orthorhombic La3IrAu(110) surface (Cmcm, orthorhombic), 11.9 Å thick layer / vdW-DF-cx / density of states within about 0.2 eV of the Fermi level 0.989 states/eV per atom
rhombohedral ZrGe2N4 (R3m, rhombohedral), In(Ge) (3-fold site), sublattice concentration 1/8 / TPSS / net spin moment of the cell 0.973 μB / largest spin moment on one atom 0.082 μB